Calculated properties

Experiment gives SiP (Cmc21) a formation enthalpy of -15 kcal/mol. At the DFT-r2SCAN level, SiP (space group C2/m) shows a formation energy from the elements of -0.13 eV atom⁻¹.